DFT results

compound & space group & case & theory & remark & result \\
\hline
As2 S3 & P1̄, triclinic & +2% biaxial strain in the (001) plane & MACE-MPA-0+D3(BJ) (machine-learned potential) & - & strain energy Es 2.923 meV per atom; average in-plane stress (σxx + σyy)/2 (tensile > 0) 0.944 GPa \\
Cu2 F6 Ti1 & P3̄1m, trigonal & - & PBEsol & - & mass density 4.547 g/cm3; average nearest-neighbor distance 1.966 angstrom; a-axis length 5.062 angstrom; unit-cell parameter c 4.755 angstrom; mean Cu-site bond distance (CN = 6) 2.167 angstrom \\
alpha-CF₄ & - & at 0.5 GPa & HSE06+D3 & - & computed bandgap 11.98 eV \\
Mo1 Pt3 & Pm3̄m, cubic & +1.5% biaxial strain in the (001) plane, other dimensions held & HSE06 & - & computed bandgap 0.00 eV \\
C12H30I4N2 & C2/m & - & r2SCAN+D3(BJ)-ATM & doubtful & hole effective mass (harmonic mean over directions) 3.821 mₑ \\
Hf2 S1 Se5 Ti1 & P3m1, trigonal & +1.5% biaxial strain in the (0001) plane, other dimensions held & r2SCAN+D3(BJ) & - & computed bandgap 0.33 eV \\
Fe1 O5 Te1 V2 & Cm, monoclinic & - & HSE06 & - & computed bandgap 0.00 eV \\
ordered BeGeP₀.₅Sb₀.₅As & Pm, monoclinic & P1 order with 50% unlike pairs & MACE-MPA-0 (machine-learned potential) & doubtful: a label or description may not fit the structure that was computed & total energy with respect to the C2-ordered phase 45.95 meV per atom \\
Li5 Mn1 Pt6 & Immm, orthorhombic & - & HSE12 & not the ground state & volume per atom 13.9 A^3/atom \\
ordered BaSn₀.₅Ge₀.₅O₃ & P4/mmm, tetragonal & +1.2% biaxial strain in the (001) plane & MACE-MPA-0 (machine-learned potential) & - & strain energy Es 3.038 meV per atom; average in-plane stress (σxx + σyy)/2 (tensile > 0) 2.893 GPa \\
Y3Cd4Al2 & C2/m & - & HSE06 & - & computed bandgap 0.00 eV \\
Cr2 F7 K1 & Cmmm, orthorhombic & - & HSE06 & not the ground state; doubtful: it includes the strain energy of another functional's geometry & formation energy from the elements -2.92 eV/atom \\
Cd2 In1 Na1 S4 & I4̄2m, tetragonal & - & revM06 & - & computed minimum vertical band gap 3.928 eV \\
Hf1 S2 Se4 Zr2 & P3m1, trigonal & - & vdW-DF2 & - & wavenumber of the lowest-lying optical phonon at the Brillouin zone centre (negative if imaginary) 15.06 cm-1 \\
AgCu3 & Pmmn & - & EAM (force field) & - & wavenumber of the lowest-lying optical phonon at the Brillouin zone centre (negative if imaginary) 58.17 cm-1 \\
Se1 Sn1 Zn1 & R3m, rhombohedral & on the lattice of HgSnSe & HSE06 & - & computed bandgap 0.74 eV \\
ordered Al₀.₅Ga₀.₅TaO₄ & Cm, monoclinic & - & LDA & doubtful: it includes the strain energy of another functional's geometry & formation energy from the elements -3.12 eV/atom \\
Ag3 Au1 Hg2 O8 & P1̄, triclinic & - & PBEsol & - & volume per atom 12.8 A^3/atom \\
Mo2 S2 Se2 Te2 W1 & P3m1, trigonal & - & rVV10 & - & formation energy from the elements -0.49 eV/atom \\
Al2 Cu1 Mo1 & P4/mmm, tetragonal & +2.4% biaxial strain in the (100) plane & WC & - & average DOS within approximately ±0.2 eV of the Fermi level 0.641 states/eV per atom; mean Fermi speed 3.478 10⁵ m/s \\
Au4 Co1 Cu3 & P3m1, trigonal & - & PET-OMat-S (machine-learned potential) & - & wavenumber of the lowest-lying optical phonon at the Brillouin zone centre (negative if imaginary) 19.58 cm-1 \\
Ag1 Cu1 S2 & P2₁/c, monoclinic & - & LAK & doubtful: it includes the strain energy of another functional's geometry & formation energy from the elements -0.17 eV/atom \\
Co1 Cu8 Ti7 & Pmm2, orthorhombic & -1.5% uniaxial strain along [001] & PBEsol & - & computed bandgap 0.00 eV \\
MgPd3Cu2 & P-3m1 & +4.5% biaxial strain in the (10-10) plane & r²SCAN & - & strain energy Es 34.81 meV per atom; average in-plane stress (σxx + σyy)/2 (tensile > 0) 8.388 GPa \\
NiAgPd2Al2 & P3m1 & - & PBEsol & - & average DOS within approximately ±0.2 eV of the Fermi level 0.427 states/eV per atom \\
Ge1 Pd1 S1 & Pca2₁, orthorhombic & - & HSE06 & - & computed bandgap 0.53 eV \\
CdSnO2 & Pmn21 & - & r²SCAN & - & electron effective mass 0.18 mₑ \\
TaNiGa & F-43m & - & r²SCAN & - & formation energy from the elements -0.39 eV/atom \\
Al5 As3 N2 & R3m, rhombohedral & - & HSE06 & - & computed bandgap 0.00 eV \\
Mo2 O8 Pb1 Tl2 & R3̄m, rhombohedral & - & AM05 & doubtful: it includes the strain energy of another functional's geometry & formation energy from the elements -1.68 eV/atom \\
BeCu2GeS4 & Ama2 & - & PBEsol & doubtful: it relaxed to a cell whose proportions differ from the given one's by over 8% & formation energy from the elements -0.53 eV/atom \\
MgCdCu3Al & P63mc & - & PET-OMAD-S (machine-learned potential) & - & elastic tensor component C44 41.27 GPa; Poisson's ratio (Hill) 0.280; polycrystalline longitudinal elastic wave velocity vl 4.922 km s⁻¹; polycrystalline transverse sound velocity 2.720 km s⁻¹; Debye temperature derived from elastic moduli 370.8 K \\